{"compound": "HI on the Co/Si-terminated (100) surface of CoSi at an initial I coverage of 6.0 atoms nm⁻²", "system": "lateral cell area: 1.17 nm²", "method": "rev-vdW-DF2", "remark": "this method missed its lab check on clean surfaces", "adsorption energy (negative values indicate binding) [eV]": -0.31}
{"compound": "(0001) slab in vacuum with 6 cation layers cleaved from bulk wurtzite AlN (space group P6_3mc)", "system": "2×2 cell, with 1 × (F⁻ added on the positive face and H⁺ added on the negative face) per 33 Å² cell, faces named by its polarization as cut", "method": "PBEsol on r2SCAN+rVV10 geometries", "remark": "not checked against measurements; the film left that phase as it relaxed, and what it became depends on the search; sensitive to the arrangement of H", "vacuum level difference between the polar faces (positive minus negative) [eV]": 3.68}
{"compound": "interstitial O near the interface of SiO2 on the polar faces of 4H-SiC", "system": "4.9 Å into the 4H-SiC from interface 2, the C face, (000-1), of 4H-SiC against SiO2, bonded to 1 C + 2 Si at charge +2, bonded to 3 Si at charge -2", "method": "TASK", "remark": "one site in one model; the same calculation in HSE06 missed its lab check", "effective correlation energy U_eff at charge state +1 [eV]": 0.16, "effective correlation energy U_eff at charge state 0 [eV]": 3.52, "effective correlation energy U_eff at charge state -1 [eV]": -1.47}
{"compound": "initially clean rutile GeO2(110) with 2.8 adsorbed HBr molecules per nm²", "system": "removal of one surface atom as H2O(g), A = 1.07 nm² per surface cell", "method": "r2SCAN+rVV10", "remark": "not checked against measurements; an upper bound; sensitive to the slab's thickness", "lowest removal energy found among the sites, with any ligands supplied by the surface [eV]": 3.52}
{"compound": "O2 adsorbed on bare ZrN(100)", "system": "coverage 0.73 per nm², intact", "method": "vdW-DF2", "remark": "the same calculation in r2SCAN+rVV10 missed its lab check", "E_ads (negative for stable adsorption) [eV]": -4.27}
{"compound": "intermediate of the gas-phase ligand exchange Ta(N(CH3)2)5 + AlH(CH3)2 → TaH(N(CH3)2)4 + Al(N(CH3)2)(CH3)2", "system": "spin singlet, original and newly formed bonds coexisting", "method": "ωB97X-D3(BJ)", "Ta–N separation for the bond that undergoes scission in the reaction [Å]": 2.33, "bond order (Mayer) of the Ta–N bond broken on going from reactants to products": 0.43, "Al–H separation for the bond that undergoes scission in the reaction [Å]": 1.68, "bond order (Mayer) of the Al–H bond broken on going from reactants to products": 0.53, "separation of the tantalum and hydrogen atoms between which the reaction forms a bond [Å]": 1.99, "Mayer bond order of the new Ta–H bond made by the reaction": 0.34}
{"compound": "the reaction AlH3Cl* → AlH2Cl* + H* on Al-terminated Ni2Al3(10-11)", "method": "optB88-vdW//rev-vdW-DF2", "remark": "this method puts whole depositions too far uphill", "energy of reaction with all species adsorbed separately [eV]": -0.17}
{"compound": "a free-standing (100) film of 8 cation layers cut from tetragonal (P42/nmc) HfO2", "system": "indexed on a 3.6 × 3.6 × 5.2 Å cell, with 1 × (O replaced by 2 F) on each face per 37 Å² cell", "method": "one-shot HSE06 on r2SCAN+rVV10 orbitals and geometries", "remark": "not checked against measurements; it may have no barrier to the lower form; only metastable", "surface formation energy (mean of both faces, relative to the crystal and free HF and H2O at 0 K) [J m⁻²]": 0.26}
{"compound": "α-AlF3(11-20)", "system": "reaction AlI3* → Al vacancy + AlI3(g) at a top Al atom (originally bonded to 5 F), A = 1.39 nm² per surface cell", "method": "HSE06-D3(BJ)//r2SCAN+rVV10", "remark": "not checked against measurements; a state may be metastable", "energy to desorb the etch product [eV]": 2.55}
{"compound": "CuAu-I ordered InGaAs2", "space_group": "P-4m2", "system": "Pt on Ga's site, In and Ga in alternate (001) planes (the real alloy is mostly random), charge -1", "method": "DFT-r2SCAN", "average Bader charge of 4 As atoms 2.4 Å from the defect center [e]": -0.43, "average Bader charge of 2 In atoms 4.0 Å from the defect center [e]": 0.69, "average Bader charge of 6 In atoms 4.1 Å from the defect center [e]": 0.69, "average Bader charge of 4 Ga atoms 4.3 Å from the defect center [e]": 0.66, "Bader charge on a single As atom at 4.9 Å from the defect centre [e]": -0.70}
{"compound": "interstitial C near the interface of amorphous HfO2 on amorphous InGaZn4O7", "system": "0.4 Å into the amorphous HfO2 from interface 2, bonded to 3 O at charge +4, bonded to 2 O + 1 Zn at charge +2", "method": "TASK", "remark": "one site in one model; shallow levels aren't counted; its depth differs with its charge", "q for E_VBM ≤ EF ≤ E_CBM in a-InGaZn4O7 [e]": 4}
{"compound": "aqueous cleavage of the Si-Ge bond of Si(OH)-Ge at a corner of a ten-atom cage cut from silicon and capped with H, as on a (111) face, with Si elsewhere (a cluster model of SiGe) by OH⁻", "system": "direct reaction in 1 M etchant without forming an adduct, 3 extra explicit solvent waters", "method": "ωB97M-V/C-PCM//B3LYP-D4", "remark": "this method missed its lab check; the change with temperature is unreliable; ωB97M-V's barriers for Ge and SiGe are far above those from measured etch rates", "per-bond log10 TST rate (rate in s⁻¹) for 1 M etchant at T = 80 °C": 4.4}